First-principles data

a free-standing (11-20) film of 7 cation layers cut from α (corundum, R-3c) Ga2O3 (indexed on a 5.0 × 5.0 × 13.4 Å cell, bare) was studied in r²SCAN+rVV10 (remark: not checked against measurements), where its effective coordination number in cation layer 1 (counted from the surface, mean of both faces) equals 4.3, its effective coordination number in cation layer 2 (counted from the surface, mean of both faces) equals 5.4, its effective coordination number in cation layer 3 (counted from the surface, mean of both faces) equals 5.7 and its effective coordination number in cation layer 4 (counted from the surface, mean of both faces) equals 5.7.

a substrate-free Hf0.5Zr0.5O2 film 6 cation layers thick, cut parallel to the (001) plane of the antipolar Pbca crystal (indexing cell: 10.0 × 5.2 × 5.1 Å, cation order: alternating Hf/Zr planes, biaxial strain: +3%, adsorbates: none) was studied in r²SCAN+rVV10 (remark: not checked against measurements), where its effective coordination number in cation layer 1 (counted from the surface, mean of both faces) equals 4.7, its effective coordination number in cation layer 2 (counted from the surface, mean of both faces) equals 6.6 and its effective coordination number in cation layer 3 (counted from the surface, mean of both faces) equals 6.8.

Within r²SCAN+rVV10, a free-standing (001) film of 6 cation layers cut from polar orthorhombic (Pca21) ZrO2 (polar axis c, 1×2 cell, with 1 × (F⁻ added on the positive face and O replaced by F on the negative face) per 53 Å² cell) (remark: not checked against measurements) is found to have an effective coordination number in cation layer 1 (counted from the polarization's positive face) of 5.2, an effective coordination number in cation layer 2 (counted from the polarization's positive face) of 6.7, an effective coordination number in cation layer 3 (counted from the polarization's positive face) of 6.3, an effective coordination number in cation layer 4 (counted from the polarization's positive face) of 6.7, an effective coordination number in cation layer 5 (counted from the polarization's positive face) of 6.7 and an effective coordination number in cation layer 6 (counted from the polarization's positive face) of 5.3.

a freestanding (001)-oriented tetragonal HfO2 (P42/nmc) thin film with a thickness of 6 cation layers (each surface loses 1 O per 25 Å² cell and gains 2 F per O lost, hkl referred to a 3.6 × 3.6 × 5.2 Å cell) was studied in r²SCAN+rVV10 (remark: not checked against measurements; the film left that phase as it relaxed, and what it became depends on the search), where its effective coordination number in cation layer 1 (counted from the surface, mean of both faces) equals 6.1, its effective coordination number in cation layer 2 (counted from the surface, mean of both faces) equals 6.6 and its effective coordination number in cation layer 3 (counted from the surface, mean of both faces) equals 6.8.

Within r²SCAN+rVV10, anatase TiO2 (101) (bulk I41/amd, free-standing slab, 4 cation layers) (2×1 supercell, 1 NH3 adsorbed on each surface per 39 Å² cell) (remark: not checked against measurements; sensitive to the arrangement of H) is found to have an effective coordination number in cation layer 1 (counted from the face with the higher vacuum level) of 5.3, an effective coordination number in cation layer 2 (counted from the face with the higher vacuum level) of 5.9, an effective coordination number in cation layer 3 (counted from the face with the higher vacuum level) of 5.9 and an effective coordination number in cation layer 4 (counted from the face with the higher vacuum level) of 5.3.